DFT results

crystal  space group  system  theory  remark  result  measured
ordered GaTe$_{0.5}$Se$_{0.5}$  R3m  freestanding sheet, 2L  rev-vdW-DF2  doubtful  E$_{vac}$ − E$_{CBM}$ 4.18 eV  -
BaAg2SnS4  I222  Bi substituting for Sn, 1 in 4  SevenNet-0 (machine-learned potential)  -  substitution energy E$_{sub}$ 0.88 eV  -
2H-CuAlO2  P63/mmc  (11-20) surface, 7.2 Å film  optB88-vdW  doubtful: it includes the strain energy of another functional's geometry  surface energy 1.77 J/m2  -
ordered ZnS$_{0.5}$Te$_{0.5}$ (11$\bar{2}$0)  R3m  6.1 Å thin film  PBEsol  -  IP 5.51 eV  -
tantalum pentoxide (Ta$_2$O$_5$)  Cmmm  (0 1 0) facet, 13.0 Å thin film  HSE06@PBE  -  IP 6.82 eV  -
BrPZn$_2$  R3m  freestanding sheet, 1 monolayer  HSE06  doubtful  IP 4.57 eV  -
ZnCl2  R-3m  sheet, 1 layer  RPBE+D3+U  -  E$_{vac}$ − E$_{CBM}$ 2.76 eV  -
ordered SnS$_{0.5}$Se$_{0.5}$  Pmc2$_1$  freestanding sheet, 2L  rev-vdW-DF2  -  cleaving energy 0.49 J/m2  -
P$_2$S$_{13}$Zn$_{15}$  P1  dopants close together  PBE  -  shortest P···P pair distance d$_{min}$ 3.827 Å  -
anatase-type tin dioxide  -  V$_\text{Sn}^{×}$ center, supercell of 30 atoms  PBE  -  average outward movement of the atoms coordinating the defect site 0.223 Å; maximum displacement of a host atom from its unrelaxed position 0.598 Å  -
HfSSe  R3m  freestanding sheet, 4L  PBE+D3(BJ)  doubtful: the gap is so narrow that the bands may be crossed or inverted  calculated E$_{gap}$ 0.05 eV  -
MnP-type nickel monosilicide (1 0 0)  -  10.3 Å thin film  PBEsol  -  vacuum work function 4.72 eV  NiSi (Pnma): work function 4.82 eV
GaVC2  P63mc  -  PBE  -  C$_{13}$ 91.99 GPa; C$_{33}$ 283.2 GPa; C$_{44}$ 39.06 GPa; ν$_H$ 0.340; polycrystalline P-wave velocity 7.029 km/s; speed of sound (shear waves, polycrystal) 3.463 km/s  -
N$_3$NbTiZr (0 1 0)  Imm2  4.4 Å thin film  MACE-MPA-0 (machine-learned potential)  -  surface energy 1.40 J/m2  -
MgO$_6$Zn$_5$  P3m1  Mg$_\text{Zn}^{×}$ center (site 5 of 5), supercell of 36 atoms  HSE06@PBE  -  calculated largest eigenvalue gap in the neighborhood of the Fermi level 2.807 eV; calculated E$_{gap}$ (HOMO-LUMO) 2.807 eV  -
N$_3$Nb$_2$Ta  Pmn2$_1$  S$_\text{N}$ center (next to 5 Nb and 1 Ta), 16.7% S-doped  SCAN  -  DOS near E$_F$ (about ±0.4 eV) 0.184 states/eV per atom  -
NbRbSe$_3$  Pm  -  PBEsol  -  calculated E$_{gap}$ (HOMO-LUMO) 0.000 eV  -
ordered MgAl$_{0.5}$In$_{0.5}$  P2/m  -  rev-vdW-DF2  -  atomic volume 22.3 A^3/atom  -
iron (Fe)  Fm$\bar{3}$m  (0 0 1) facet, 3.4 Å thin film  PBE  -  DOS near E$_F$ (about ±0.2 eV) 0.851 states/eV per atom; spin polarisation of the electronic states near the Fermi level -40.73 %  -
S$_4$SnZr  P3m1  Al$_\text{Sn}$ center, 1-in-4 replacement  r²SCAN+D3(BJ)  doubtful  M$_{tot}$ per cell 0.189 μ_B; maximum spin magnetic moment on a single atom 0.017 μ_B  -
ordered In$_{0.2}$Al$_{0.8}$Sb  P1  V$_\text{Sb}^{×}$ center (site 3 of 5), supercell of 30 atoms  PBEsol  doubtful: the moment doesn't fit the electron count, so bands are partly filled on this k-mesh  M$_{tot}$ per cell 0.777 μ_B; maximum spin magnetic moment on a single atom 0.105 μ_B  -
ordered SnSe$_{1.25}$S$_{0.75}$  Cm  -  HSE06@PBE  -  calculated E$_{gap}$ 1.41 eV  -
AgIn$_6$Ni$_5$  Pmmm  -  PBE  -  cell length a 4.427 Å; b-axis lattice constant 5.481 Å; unit-cell parameter c 9.172 Å  -
FeB-type YPt  Pnma  (010) surface, 6.7 Å film  PW91  -  calculated E$_{gap}$ 0.00 eV  -
Au$_4$Ti  I4/m  Ta$_\text{Ti}$ center, 16.7% Ta-doped  LDA  doubtful  DOS near E$_F$ (about ±0.4 eV) 0.531 states/eV per atom  -
Hf$_3$Sb (0001)  P6$_3$/mmc  10.3 Å thin film  LDA  -  vacuum work function 4.30 eV  -
rock-salt AgCl  Fm-3m  (001) surface, 8.4 Å film  PBE  doubtful  smallest interatomic separation 2.743 Å  -
MoSSe  -  As$_\text{S}$ center in a sheet, 25% As-doped  HSE06  doubtful  M$_{tot}$ per cell 0.998 μ_B  -
niccolite (nickel arsenide)  -  -  r2SCAN  -  DOS near E$_F$ (about ±0.4 eV) 0.509 states/eV per atom  -
silver ferrite (AgFeO$_2$)  R$\bar{3}$m  -  PBEsol  -  DOS near E$_F$ (about ±0.4 eV) 0.666 states/eV per atom; spin polarisation of the electronic states near the Fermi level -81.56 %; maximum spin magnetic moment on a single atom 1.004 μ_B  -
Si2N2O  Cmc21  (010) surface, 8.3 Å film  PBEsol  -  IP 6.60 eV  -
MgZnSi2O6  R3  V substituting for Si (site 1 of 2), 1 in 8  HSE06  -  calculated E$_{gap}$ (HOMO-LUMO) 3.257 eV; M$_{tot}$ per cell 1 μ_B; maximum spin magnetic moment on a single atom 0.798 μ_B  -